First-principles data

Calculations on TaAl (I41/amd) with HSEsol yield a N(E) within ~0.4 eV of EF of 0.445 states/eV per atom. Calculations on ZnInGa₃ (No. 1) with r2SCAN meta-GGA yield a N(E) within ~0.4 eV of EF of 0.330 states/eV per atom. With DFT-LDA, we obtain for As replacing Se (next to 3 W) in TaW₃S₄Se₄ (No. 25) (substitution level 1/8) a N(E) within ~0.4 eV of EF of 0.428 states/eV per atom. With SG4, we obtain for a neutral Zr antisite on the Sn site (site 1 of 2) in ZrTaSn₂S₈ (No. 10) (24-atom simulation cell) a N(E) within ~0.4 eV of EF of 0.279 states/eV per atom. Calculations on a neutral Zn-on-As antisite (5-fold site) in Ba2Pd4ZnAs3 (P-4m2) (30-atom cell) with r2SCAN meta-GGA yield a N(E) within ~0.4 eV of EF of 0.427 states/eV per atom. With r2SCAN meta-GGA, we obtain for Sc₄Au₂HgAl (No. 12) a N(E) within ~0.4 eV of EF of 0.686 states/eV per atom. Calculations on a neutral missing Cu atom (next to 4 Ag, 6 Cu and 2 Ti) in Ti₃AgCu₄ (No. 25) (32-atom simulation cell) with DFT (PBEsol) yield a N(E) within ~0.4 eV of EF of 0.837 states/eV per atom. Calculations on Ni substituting for V in VCo3 (Pm-3m) (1 in 8) with optB86b-vdW (remark: doubtful) yield a N(E) within ~0.4 eV of EF of 1.181 states/eV per atom, a spin polarization ratio near the Fermi energy of -36.18 %, a M_tot per cell of 17.48 Bohr magnetons and a maximum atom-resolved spin moment of 1.025 Bohr magnetons. Calculations on a neutral Ru antisite on the Mo site in WMo₂Ru₅ (No. 42) (32-atom simulation cell) with HSE06 hybrid DFT yield a N(E) within ~0.4 eV of EF of 0.585 states/eV per atom. Calculations on an atomically thin sheet of Cu₂VS₄ with DFT (PBEsol) yield a N(E) within ~0.4 eV of EF of 0.642 states/eV per atom, a spin polarization ratio near the Fermi energy of -13.18 % and a maximum atom-resolved spin moment of 0.130 Bohr magnetons. Calculations on a neutral missing Ag atom in SrMg₃Ag₂ (No. 191) (36-atom simulation cell) with DFT (PBEsol) yield a N(E) within ~0.4 eV of EF of 0.531 states/eV per atom. Calculations on Fe replacing Al in Ag₉Al₂Sn (No. 123) (substitution level 1/4) with DFT (PBEsol) yield a N(E) within ~0.4 eV of EF of 0.403 states/eV per atom, a spin polarization ratio near the Fermi energy of -27.20 %, a M_tot per cell of 3.151 Bohr magnetons and a maximum atom-resolved spin moment of 3.048 Bohr magnetons. Calculations on PtBi₂ (No. 164) with r2SCAN meta-GGA yield a N(E) within ~0.4 eV of EF of 0.557 states/eV per atom. Calculations on Ru substituting for Fe in V2MoFe (Fm-3m) (1 in 8) with r2SCAN meta-GGA yield a N(E) within ~0.4 eV of EF of 0.579 states/eV per atom. With DFT (PBEsol), we obtain for Cd replacing In (5-fold site) in BaIrPdIn₂ (No. 67) (substitution level 1/12) a N(E) within ~0.4 eV of EF of 0.527 states/eV per atom. Calculations on HfTiNi₂Ge₄ (No. 99) with HISS yield a N(E) within ~0.4 eV of EF of 0.434 states/eV per atom. With DFT (PBEsol), we obtain for a neutral Mg antisite on the La site in MgLaPd (No. 189) (27-atom simulation cell) a N(E) within ~0.4 eV of EF of 0.710 states/eV per atom. Calculations on vanadium replacing Co in Co₂B (No. 140) (25% V doping) with PBEsol+SOC yield a N(E) within ~0.4 eV of EF of 0.962 states/eV per atom, a M_tot per cell of 2.576 Bohr magnetons, a maximum atom-resolved spin moment of 0.914 Bohr magnetons and a maximum absolute local orbital moment of 0.029 Bohr magnetons. With DFT (PBEsol), we obtain for Pd8AuZn2 (C2/m) a N(E) within ~0.4 eV of EF of 0.844 states/eV per atom. With DFT (PBEsol), we obtain for Ca₂SnBiO₆ (No. 146) a N(E) within ~0.4 eV of EF of 0.221 states/eV per atom. Calculations on Mg substituting for Ca in Ca3YAu4 (Im-3m) (1 in 12) with r2SCAN meta-GGA yield a N(E) within ~0.4 eV of EF of 0.593 states/eV per atom. With optPBE-vdW, we obtain for a neutral Si antisite on the Ni site (site 3 of 5) in FeNi₁₄Si (No. 123) (32-atom simulation cell) a N(E) within ~0.4 eV of EF of 1.312 states/eV per atom, a spin polarization ratio near the Fermi energy of -32.21 %, a M_tot per cell of 14.15 Bohr magnetons and a maximum atom-resolved spin moment of 2.709 Bohr magnetons. With HSE03, we obtain for F replacing O (site 2 of 2) in 9R-BaRuO₃ (substitution level 1/18) (remark: doubtful: the cell isn't fully relaxed) a N(E) within ~0.4 eV of EF of 0.326 states/eV per atom. With DFT (PBEsol), we obtain for a neutral Ta antisite on the Si site in ordered TaSi₀.₅Ge₀.₅ (No. 25) (32-atom simulation cell) a N(E) within ~0.4 eV of EF of 0.438 states/eV per atom. With HSE06 hybrid DFT, we obtain for Hf2TiN3 (P21/m) a N(E) within ~0.4 eV of EF of 0.284 states/eV per atom. Calculations on Ge replacing Mn in MnGa₄ (No. 166) (substitution level 1/6) with DFT (PBEsol) yield a N(E) within ~0.4 eV of EF of 0.411 states/eV per atom, a spin polarization ratio near the Fermi energy of 5.51 %, a M_tot per cell of 1.193 Bohr magnetons and a maximum atom-resolved spin moment of 0.849 Bohr magnetons. With TM, we obtain for Al2AsSb (Cm) a N(E) within ~0.4 eV of EF of 0.312 states/eV per atom. Calculations on Be substituting for Si in Fe3Si (Fm-3m) (1 in 8) with DFT (PBEsol) yield a N(E) within ~0.4 eV of EF of 0.966 states/eV per atom, a spin polarization ratio near the Fermi energy of 16.03 % and a maximum atom-resolved spin moment of 2.432 Bohr magnetons. Calculations on a neutral Zn vacancy (site 2 of 3) in MgCu4Zn3 (P4/mmm) (32-atom cell) with BEEF-vdW yield a N(E) within ~0.4 eV of EF of 0.267 states/eV per atom. Calculations on Ba₃Pd₂Cd₂ (No. 71) with mTASK yield a N(E) within ~0.4 eV of EF of 0.487 states/eV per atom. Calculations on Ta₈VMo (No. 8) with HSE06 hybrid DFT yield a N(E) within ~0.4 eV of EF of 0.987 states/eV per atom and a ΔE_mix vs. C2/m V₉Mo and C2/m Ta₉Mo of 16.19 meV atom⁻¹. With DFT-LDA, we obtain for Zn replacing Si in MoNi₂Si₂ (No. 127) (substitution level 1/12) a N(E) within ~0.4 eV of EF of 0.481 states/eV per atom.